Within GGA-PBE, the (100) surface of WMoSi4 (space group C2/m) (11.7 Å film) is found to have an electron work function of 4.46 eV.